{"formula": "MnFe2Ni9", "sg": "P2/m", "xc": "DFT (PBE)", "DOS within ~0.4 eV of E_F [states/eV per atom]": 0.807, "degree of spin polarisation around E_F [%]": -38.86, "largest single-site spin moment (m_max) [μB]": 3.272}
{"formula": "SiO2", "case": "slab model of the (110) surface, about 12 Å thick, with sulfur in place of the outermost oxygen", "xc": "DFT (PBEsol)", "ionization energy [eV]": 6.90}
{"formula": "Co", "case": "slab model of the (001) surface, about 9 Å thick, with ruthenium in place of the outermost cobalt", "xc": "DFT (PBEsol)", "average nearest-neighbour interatomic distance [angstrom]": 2.448, "vertical distance between the top and bottom atoms [angstrom]": 7.124, "first-neighbor distance from a substitutional site to the film's host atoms [angstrom]": 2.536}
{"formula": "ordered Zr0.5Ti0.5Si", "sg": "Pm", "case": "Ti-site Ta (TaTi) (site 3 of 4), 12.5% Ta doping", "xc": "AM05", "remark": "doubtful: the average over energy may be far from the value at the Fermi level itself, and can even change the other way", "DOS within ~0.4 eV of E_F [states/eV per atom]": 0.363}
{"formula": "ordered ZnS0.8Se0.2", "sg": "R3m", "xc": "DFT (PBE)", "a-axis lattice constant [angstrom]": 3.886, "lattice parameter c [angstrom]": 47.62}
{"formula": "W14TaMo", "sg": "I-42m", "xc": "PET-OMAD-S (machine-learned potential)", "volume per atom [A^3/atom]": 16.0}
{"formula": "Li5Sn2", "sg": "R-3m", "case": "(0001)-oriented surface, d_slab = 6.6 Å", "xc": "DFT (PBE)", "DOS within ~0.2 eV of E_F [states/eV per atom]": 0.424}
{"formula": "Ta2AsP", "sg": "Imm2", "case": "(010) surface, 6.8 Å film", "xc": "DFT (PBE)", "surface energy [J/m2]": 2.41}
{"formula": "ordered Si0.25Ge0.75O2", "sg": "C2", "case": "O-site Cl (ClO) (site 2 of 4), 12.5% Cl doping", "xc": "HSE06 hybrid DFT", "remark": "doubtful", "computed largest gap near E_F [eV]": 1.859}
{"formula": "ZrNb3", "sg": "Cmmm", "case": "(100)-oriented surface, d_slab = 11.5 Å", "xc": "DFT (PBEsol)", "E_vac − E_F [eV]": 3.56}
{"formula": "akimotoite (MgSiO3)", "sg": "R-3", "case": "(0001) surface, 18.3 Å film", "xc": "r2SCAN meta-GGA", "ionization energy [eV]": 5.20}
{"formula": "W2MoGeSi5", "sg": "P1", "xc": "DFT (PBEsol)", "a-axis lattice constant [angstrom]": 4.547, "cell length b [angstrom]": 4.549, "lattice parameter c [angstrom]": 6.434}
{"formula": "RuNiGeSi", "sg": "P2_1", "xc": "DFT (PBEsol)", "volume per atom [A^3/atom]": 12.7}
{"formula": "TiSiC2", "sg": "P3m1", "case": "(11-20)-oriented surface, d_slab = 6.4 Å", "xc": "DFT (PBE)", "average nearest-neighbour interatomic distance [angstrom]": 1.890, "slab thickness between the outermost nuclei [angstrom]": 5.061, "shortest interatomic distance [angstrom]": 1.794}
{"formula": "Li4MgZnSiGeO8", "sg": "Pm", "xc": "rigid-ion Morse (force field)", "volume per atom [A^3/atom]": 10.6}
{"formula": "Ba2TiRuO6", "sg": "P4/mmm", "xc": "DFT (PBE)", "degree of spin polarisation around E_F [%]": 4.62}
{"formula": "CdGeN2", "case": "slab model of the (11-20) surface, ≈8-Å-thick layer with the outermost Cd substituted by Pb, indices in the ordered crystal's lattice basis", "xc": "DFT (PBEsol)", "computed direct band gap [eV]": 0.520}
{"formula": "WTiMo2Te8", "sg": "Pm", "xc": "PBE+D3(BJ)", "formation energy from the elements [eV/atom]": -0.28}
{"formula": "2H-MoTe2", "sg": "P6_3/mmc", "case": "free-standing 2D crystal, 3-layer-thick film", "xc": "DFT-LDA", "cleavage energy E_cl [J/m2]": 0.25}
{"formula": "ζ-Nb2O5", "case": "neutral vacancy on the O sublattice (VO) (next to 2 Nb), 28 atoms/cell", "xc": "DFT (PBE)", "mean radial displacement of the defect's first coordination shell (positive outward) [angstrom]": 0.230, "greatest distance moved by any host atom [angstrom]": 0.265}
{"formula": "AgCuAl2", "sg": "P-6m2", "case": "(11-20) surface, 8.5 Å film", "xc": "DFT (PBE)", "remark": "doubtful: it includes the strain energy of another functional's geometry", "surface energy [J/m2]": 0.93}
{"formula": "Hf3ZrN2", "sg": "Amm2", "xc": "rev-vdW-DF2", "DOS within ~0.4 eV of E_F [states/eV per atom]": 0.443}
{"formula": "beta-Ge3N4", "case": "(0001)-oriented surface, d_slab = 7.8 Å", "xc": "DFT (PBE)", "ionization energy [eV]": 5.94}
{"formula": "Hf2Ta3", "sg": "C2/m", "xc": "DFT-LDA", "shortest interatomic distance [angstrom]": 2.775}
{"formula": "ordered Hf0.5Zr0.5Se2", "sg": "C2/m", "case": "free-standing 2D crystal, 2-layer-thick film", "xc": "PBE+D3(BJ)", "average nearest-neighbour interatomic distance [angstrom]": 2.673, "vertical distance between the top and bottom atoms [angstrom]": 9.265, "average interlayer distance d [angstrom]": 6.079}
{"formula": "ordered Ta0.5Nb0.5N", "sg": "Imm2", "case": "neutral vacancy on the Ta sublattice (VTa), 36-atom cell, chemical potentials of the pure elements", "xc": "AM05", "remark": "doubtful: it includes the strain energy of another functional's geometry", "defect formation energy [eV]": 4.13}
{"formula": "marcasite FeS2", "case": "S-site Br (BrS), biaxial ε_∥ = +2% on (001), doping level 1/16", "xc": "TPSS", "computed largest gap near E_F [eV]": 0.431, "computed HOMO-LUMO gap [eV]": 0.127}
{"formula": "NbMo2ReS8", "sg": "Pmm2", "xc": "DFT-LDA", "DOS within ~0.4 eV of E_F [states/eV per atom]": 0.389}
{"formula": "BaCa2F6", "sg": "Immm", "xc": "PBE+D3", "remark": "doubtful", "hole effective mass (harmonic mean over directions) [m₀]": 3.258}
{"formula": "ordered Mg0.8Zn0.2O", "case": "slab model of the (100) surface, approx. thickness: 9 Å, orientation: {211} (parent cubic basis)", "xc": "HSE06 hybrid DFT", "computed energy band gap [eV]": 1.21}
{"formula": "NbMoS4", "sg": "Cm", "case": "free-standing 2D crystal, 1L", "xc": "DFT-LDA", "remark": "doubtful: it includes the strain energy of another functional's geometry", "formation energy from the elements [eV/atom]": -1.08}
{"formula": "K2HgAs", "sg": "P63/mmc", "case": "(10-10) surface, 13.5 Å film", "xc": "DFT (PBEsol)", "remark": "doubtful", "E_vac − E_F [eV]": 2.13}